First-principles data

We ran r2SCAN on r2SCAN+rVV10 geometries on a C atom (in C3H7O; bonded to H, O and 2 C) of reacted iPrOH (split into C3H7O (on Hf) and H (on O)) on pristine monoclinic HfO₂(001) (θ = 0.95 nm⁻²) (remark: the surface is metastable, as it has a lower form; other products may be lower) and found that its Bader charge on C in the ground state is 0.52 e, its Q_Bader of C (final state, incl. core-hole charge) is -0.56 e and its extra electrons in the adsorbate's Bader volumes with the core hole relative to the ground state (overestimate of charge transfer) is 0.16.